Simulation summary

r²SCAN run on Pb₂Te₅ (C2/m, no. 12), in the Sn₂Te₅ lattice finished: average nearest-neighbor distance = 2.913 angstrom, mean distance d_avg of the 3 nearest atoms from the Pb site = 3.025 angstrom
GGA-PBEsol run on ordered Ba₀.₅Sr₀.₅TiSn₂O₆ (I4mm, no. 107), +2% biaxial strain parallel to (001), zero out-of-plane strain finished: average nearest-neighbor distance = 2.107 angstrom, shortest Ba–neighbor distance in the first coordination shell = 2.714 angstrom, distance from barium to the furthest atom in its first coordination sphere = 3.002 angstrom
r²SCAN run on Ca₂FeMoO₆ (I4/m, no. 87), in the Sr₂FeMoO₆ lattice finished: average nearest-neighbor distance = 2.070 angstrom, mean distance d_avg of the 12 nearest atoms from the Ca site = 2.804 angstrom
r²SCAN run on IrIn6O12 (R-3), +1% uniaxial strain along [0001], other dimensions held finished: average nearest-neighbor distance = 2.033 angstrom, shortest In–neighbor distance in the first coordination shell = 2.081 angstrom, distance from indium to the furthest atom in its first coordination sphere = 2.286 angstrom
r2SCAN+D3(BJ) run on ZrSnSe2Te2 (P-3m1), +3% biaxial strain in the (0001) plane, other dimensions held finished: average nearest-neighbor distance = 2.843 angstrom, shortest Sn–neighbor distance in the first coordination shell = 2.934 angstrom, distance from tin to the furthest atom in its first coordination sphere = 2.934 angstrom
r²SCAN run on molybdenum monocarbide (P6̄m2, no. 187), in the VC lattice finished: average nearest-neighbor distance = 2.109 angstrom, mean distance d_avg of the 6 nearest atoms from the Mo site = 2.109 angstrom
GGA-PBEsol run on Mo₂Ag₃Co₃ (Amm2, no. 38), +3% [010] uniaxial strain, lateral dimensions fixed finished: average nearest-neighbor distance = 2.489 angstrom, shortest Mo–neighbor distance in the first coordination shell = 2.304 angstrom, distance from molybdenum to the furthest atom in its first coordination sphere = 2.861 angstrom
GGA-PBEsol run on Eu4MgIn3 (R-3m), on the lattice of Ca4MgIn3 finished: average nearest-neighbor distance = 3.268 angstrom, average distance from the Eu site to its first coordination shell = 3.434 angstrom
r²SCAN run on ZrW₂C₃ (Immm, no. 71), in the ZrTa₂C₃ lattice finished: average nearest-neighbor distance = 2.220 angstrom, mean distance d_avg of the 6 nearest atoms from the W site = 2.253 angstrom
r²SCAN run on Zn₂TlAlCl₄ (Cm, no. 8), in the Hg₂TlAlCl₄ lattice finished: average nearest-neighbor distance = 2.529 angstrom, mean distance d_avg of the 3 nearest atoms from the Zn site = 3.170 angstrom
r2SCAN+rVV10 run on MoSn2S4Se2 (C2/m), +2% biaxial strain in the (001) plane, other dimensions held finished: average nearest-neighbor distance = 2.552 angstrom, shortest Se–neighbor distance in the first coordination shell = 2.619 angstrom, distance from selenium to the furthest atom in its first coordination sphere = 2.699 angstrom
GGA-PBEsol run on ordered Cd₀.₄Zn₀.₆S₀.₆Se₀.₄ (R3m, no. 160), +2.4% [0001] uniaxial strain, lateral dimensions fixed finished: average nearest-neighbor distance = 2.413 angstrom, shortest Zn–neighbor distance in the first coordination shell = 2.336 angstrom, distance from zinc to the furthest atom in its first coordination sphere = 2.471 angstrom
r²SCAN run on Ni₃InSnS₂ (R3̄m, no. 166), +1.5% biaxial strain parallel to (0001), zero out-of-plane strain finished: average nearest-neighbor distance = 2.330 angstrom, shortest In–neighbor distance in the first coordination shell = 2.728 angstrom, distance from indium to the furthest atom in its first coordination sphere = 2.728 angstrom
GGA-PBEsol run on Pd₉Ni₂Se (P4/mmm, no. 123), in the Pd₉Ni₂Te lattice finished: average nearest-neighbor distance = 2.698 angstrom, mean distance d_avg of the 12 nearest atoms from the Se site = 2.800 angstrom
r²SCAN run on Cr5Ge (Cmmm), on the lattice of Cr5Si finished: average nearest-neighbor distance = 2.396 angstrom, mean distance d_avg of the 14 nearest atoms from the Ge site = 2.617 angstrom
r²SCAN run on ZnNbF6 (Fm-3m), -1.5% biaxial strain in the (001) plane, other dimensions held finished: average nearest-neighbor distance = 1.967 angstrom, shortest Zn–neighbor distance in the first coordination shell = 1.969 angstrom, distance from zinc to the furthest atom in its first coordination sphere = 2.018 angstrom
r²SCAN run on ordered Sr₀.₅Ca₀.₅PdAl₂Si (C2, no. 5), +2.4% biaxial strain parallel to (100), zero out-of-plane strain finished: average nearest-neighbor distance = 2.682 angstrom, shortest Ca–neighbor distance in the first coordination shell = 3.192 angstrom, distance from calcium to the furthest atom in its first coordination sphere = 3.662 angstrom
r²SCAN run on BaNiGe₂ (Cmcm, no. 63), in the CaNiGe₂ lattice finished: average nearest-neighbor distance = 2.552 angstrom, mean distance d_avg of the 15 nearest atoms from the Ba site = 3.212 angstrom
r2SCAN+D3(BJ) run on ZrSnPt₃Se₁₀ (P3m1, no. 156), +1.6% biaxial strain parallel to (0001), zero out-of-plane strain finished: average nearest-neighbor distance = 2.602 angstrom, shortest Zr–neighbor distance in the first coordination shell = 2.694 angstrom, distance from zirconium to the furthest atom in its first coordination sphere = 2.703 angstrom
r²SCAN run on zirconium tin carbide (P6₃/mmc, no. 194), in the Zr₂GeC lattice finished: average nearest-neighbor distance = 2.441 angstrom, mean distance d_avg of the 6 nearest atoms from the Sn site = 2.941 angstrom
r2SCAN+D3(BJ) run on IrSeBr (Pmmn, no. 59), in the IrSBr lattice finished: average nearest-neighbor distance = 2.433 angstrom, mean distance d_avg of the 4 nearest atoms from the Se site = 2.404 angstrom
r²SCAN run on HfPd₂In (P4/mmm, no. 123), +1.6% biaxial strain parallel to (001), zero out-of-plane strain finished: average nearest-neighbor distance = 2.859 angstrom, shortest Pd–neighbor distance in the first coordination shell = 2.818 angstrom, distance from palladium to the furthest atom in its first coordination sphere = 2.984 angstrom
r²SCAN run on Co2NiGa3 (P4/mmm), -1.5% biaxial strain in the (001) plane, other dimensions held finished: average nearest-neighbor distance = 2.448 angstrom, shortest Ga–neighbor distance in the first coordination shell = 2.439 angstrom, distance from gallium to the furthest atom in its first coordination sphere = 3.100 angstrom
r²SCAN run on ZrV₂S (Cmcm, no. 63), in the ZrTi₂S lattice finished: average nearest-neighbor distance = 2.522 angstrom, mean distance d_avg of the 3 nearest atoms from the V site = 2.474 angstrom